Computed values

reactant complex of the gas-phase ligand exchange Ir(Me-amd)(CO)2 + AlH3 → IrH(CO)2 + AlH2(Me-amd), singlet; Me-amd: N,N'-dimethylacetamidinate; ωB97X-D3(BJ); d(Ir–N) for the bond broken by the reaction: 2.09 Å; bond order (Mayer) of the Ir–N bond broken on going from reactants to products: 0.92; d(Al–H) for the bond broken by the reaction: 1.60 Å; bond order (Mayer) of the Al–H bond broken on going from reactants to products: 0.93; Ir-H bond distance (bond that forms during the reaction): 3.20 Å; bond order (Mayer) of the Ir–H bond formed on going from reactants to products: 0.02